PbCd2O4 (lead cadmium oxide) (Pbam, #55); r2SCAN; formation energy from the elements: -1.18 eV atom⁻¹
Sr3LaH9 (strontium lanthanum hydride) (P3m1, #156); r2SCAN; formation energy from the elements: -0.66 eV atom⁻¹
ScTi5N3 (scandium titanium nitride) (P2/m, #10); r2SCAN; formation energy from the elements: -1.41 eV atom⁻¹
Ta13S2 (I4/mmm); r2SCAN; formation energy from the elements: -0.28 eV atom⁻¹
CuInGaO4 (copper indium gallium oxide) (P2/m, #10); HSE06; formation energy from the elements: -1.47 eV atom⁻¹
Sb2 Si2 Sr1 Y3 Zn2 (R-3m, #166); r2SCAN; formation energy from the elements: -0.90 eV atom⁻¹
Cs2Ir5O10 (cesium iridium oxide) (C2/m, #12); r2SCAN; formation energy from the elements: -0.94 eV atom⁻¹
N5 O2 Zr5 (C2/m, #12); r2SCAN; formation energy from the elements: -2.27 eV atom⁻¹